Simulation summary

Formula, Symmetry, System, Method, Remark, Result
Si(001)-2×1 surface without adsorbates, -, "band of the wag of GeH2 bonded to Ge (one mode per cell) at the reacting site after the step Ge2H6(g) → Ge2H5* + H* (at neighbouring atoms of two dimers in one row (bare Si and bare Ge)), 2.4 nm² cell", rev-vdW-DF2, the product may have lower forms, band position (harmonic approximation) 465 cm-1
beta-silicon nitride, No. 176, "defect pair of a Hf-on-Si substitution and Si on the N site, charge 0, spin 1/2, on the N site with 3 Si at a mean 1.74 Å, about C1 symmetry, nucleus: N with 3 Si at 1.71 to 1.72 Å, 3.87 Å from the atom with the most spin", r²SCAN on HSE06 geometries, -, ¹⁴N quadrupole coupling constant e²qQ/h -2.15 MHz; Voronoi atomic spin population ρ 0.026 electrons
CH3OH on Rh(211) precovered with C5HF6O2 (hfac) at 1.7 per nm², -, "1.78 nm² cell, hfac: hexafluoroacetylacetonate", rev-vdW-DF2, the layer has a lower arrangement that the search missed; the search may have missed a lower arrangement of the layer, Bader net charge Q_ads 0.12 e; work function shift upon adsorption -0.31 eV; highest unscaled harmonic adsorbate frequency ω_max 3340 cm-1
Ga2O3 in the amorphous state, -, "Ga atom (bonded to 4 O; to 5 O without the defect; 2.22 Å from the defect) at an O vacancy holding one H (charge +1; as H on metal; the missing O was bonded to 3 Ga; nearest metals Ga at 1.9 Å, Ga at 2.2 Å, Ga at 2.2 Å, Ga at 3.2 Å and Ga at 3.4 Å)", r2SCAN meta-GGA, "not checked against measurements; a learned potential made the glass; without the cell's charged background, about 0.2 eV higher per unit of positive charge; with the core hole its sign may differ", "initial-state Ga 1s core-level binding energy shift relative to the Ga average in the defect-free film 0.71 eV; ΔEB(Ga 1s, initial state) with respect to the same site in the defect-free cell 0.74 eV"
activated complex in the gas-phase protolytic reaction between In(CH3)Cl2 and HCl that yields InCl3 and CH4, -, singlet path, ωB97X-D3(BJ), -, imaginary frequency magnitude 1236 cm-1; net charge of the first reactant fragment from Hirshfeld population analysis 0.03 e
amorphous In-Ga-Zn oxide (In:Ga:Zn = 1:1:2), -, "O atom (bonded to 4 Zn; 3.32 Å from the defect) at interstitial H (charge -1; as a hydroxyl; nearest metals Zn at 2.5 Å, Ga at 2.5 Å, Zn at 2.6 Å, Ga at 2.7 Å and Zn at 2.8 Å)", LAK on r²SCAN geometries, "such values missed their lab check; a learned potential made the glass; metals trap two of the electrons, and in HSE06 such forms are almost never as stable as charge +1; includes a lasting rearrangement of the glass", NQCC C_Q for ¹⁷O 2.92 MHz
amorphous SiO2 with 4.1 OH per nm², -, "reaction (O)2SiHCl* + H2O → (O)2SiH(OH)* + HCl (co-reactant's ligand exchange; following O-H* + SiHCl3 → O-SiHCl2* + HCl and then O-H* + O-SiHCl2* → (O)2SiHCl* + HCl; the grafted Si is bonded to two O of the surface), 1.45 nm² cell", HSE06-D3(BJ)//r²SCAN+rVV10, r2SCAN+rVV10 missed its lab check on barriers; one patch of a glass that a learned potential made; the saddle may be that of another motion, barrier height ΔE‡ referenced to the adsorbed reactant state 0.84 eV; barrier height measured from the separated reactants 0.29 eV; reverse barrier height measured from the adsorbed product state 0.73 eV
"sphalerite-structure GaN:(Be,Sn) with 12.5 at.% Be and 12.5 at.% Sn relative to all cations", -, "stress-free, one quasi-random Ga36Be6Sn6N48 cell", DFT-LDA, not checked against measurements, ΔE relative to wurtzite -17.5 meV per formula unit